When RhAl (Pm-3m) is measured, a = 2.986 Å (CsCl type). PBE0 predicts that B2 RhAl (Pm-3m) has a unit-cell edge length a of 2.969 Å.
As measured, BaB6 (Pm-3m) has a = 4.271 Å (CaB6 type, 300 K, X-ray diffraction). LAK predicts that the barium boride BaB6 (Pm-3m) has a unit-cell edge length a of 4.291 Å.